DFT results

We ran harmonic transition-state theory on r2SCAN+rVV10//rev-vdW-DF2 on scission of CH3CNCH* into CH3CNC* and H* on the (100) face of the δ phase of Ni2Si terminated by Ni (axes b < a < c) (remark: the same calculation in rev-vdW-DF2 missed its lab check on barriers) and found that its lg(k_fwd/s⁻¹) at 200 °C is 7.7, its lg(k_fwd/s⁻¹) at 300 °C is 8.6, its lg(k_fwd/s⁻¹) at 400 °C is 9.2 and its log10 of the reverse rate coefficient in s⁻¹ per surface site at 300 °C, for unit coverages of the reacting species is 8.2.

When the reaction CH4* → CH3* + H* on Ir(111) precovered with 7.8 CH3 per nm² (slab area 1.03 × 10⁻¹⁴ cm² per cell) is calculated with harmonic transition-state theory on r2SCAN+rVV10//rev-vdW-DF2 (remark: the same calculation in rev-vdW-DF2 missed its lab check on clean surfaces' barriers; the barrier may be too high, as the path starts above the reactants' lowest state), the lg(k_fwd/s⁻¹) at 200 °C is -6.7, the lg(k_fwd/s⁻¹) at 300 °C is -3.9, the lg(k_fwd/s⁻¹) at 400 °C is -2.0, the log10 of the reverse rate coefficient in s⁻¹ per surface site at 300 °C, for unit coverages of the reacting species is 7.4 and the log10 of the unblocked reaction probability per gas-surface encounter at 300 °C (no blocking by the layer) is -15.5.